{"compound": "a-SiO2 with a surface OH coverage of 4.1 per nm²", "system": "reaction MoF6 → MoF5* + F* at a full inhibitor layer of acetic acid (bound by AcOH + OH* → C2H3O2* + H2O; 3.4 per nm²), 1.45 nm² cell", "method": "optB88-vdW//r2SCAN+rVV10", "remark": "not checked against measurements; an unconfirmed saddle; one patch of a glass that a learned potential made; the slab has a lower form", "transition-state energy (relative to the separated reactants) [eV]": 1.01, "activation barrier (from the adsorbed state) [eV]": 1.45}